First-principles data

We ran CCSD(T)//ωB97X-D3(BJ) on gas-phase dissociative attachment (e + WCl5(OH) → OH + WCl5⁻) (remark: not checked against measurements; some of this molecule's thresholds have a large triples correction) and found that its 0 K thermochemical threshold energy is -0.57 eV.
When dissociative electron capture by gaseous TaCl4(NiPr2) to give TaCl3(NiPr2) + Cl⁻ is calculated with B2GP-PLYP-D3(BJ)//ωB97X-D3(BJ) (remark: not checked against measurements), the 0 K thermochemical threshold energy is 0.28 eV.
We ran ωB97M-V//ωB97X-D3(BJ) on the gas-phase ion-pair formation e⁻ + SbCl2(SMe) → SbCl2⁻ + SMe⁺ (rearranged) + e⁻ (remark: not checked against measurements; a ground state's spin is unsure) and found that its 0 K thermochemical threshold energy is 8.47 eV.
When the gas-phase ion-pair formation e⁻ + Ga(OH)(Me-amd)2 → Ga(Me-amd)2⁺ + OH⁻ + e⁻ (Me-amd: N,N'-dimethylacetamidinato) is calculated with r2SCAN-D4//ωB97X-D3(BJ) (remark: not checked against measurements), the 0 K thermochemical threshold energy is 7.11 eV.
When the gas-phase dissociative ionization e⁻ + PMe2(OiPr) → PMe2⁺ + OiPr + 2 e⁻ is calculated with PBE0-D3(BJ)//ωB97X-D3(BJ) (remark: not checked against measurements), the 0 K thermochemical threshold energy is 11.44 eV.
When the gas-phase dissociative ionization e⁻ + SiMe3(StBu) → SiMe2(StBu)⁺ + CH3 + 2 e⁻ is calculated with CCSD(T)//ωB97X-D3(BJ) (remark: not checked against measurements), the 0 K thermochemical threshold energy is 9.69 eV.
When the gas-phase dissociative electron attachment e⁻ + Sb(SiMe3)Cl2 → SbCl2 + SiMe3⁻ is calculated with ωB97M-V//ωB97X-D3(BJ) (remark: not checked against measurements), the 0 K thermochemical threshold energy is 1.68 eV.
When the gas-phase ion-pair formation e⁻ + PMe2(OtBu) → PMe(OtBu)⁺ + CH3⁻ + e⁻ is calculated with CCSD(T)//ωB97X-D3(BJ) (remark: not checked against measurements), the 0 K thermochemical threshold energy is 9.76 eV.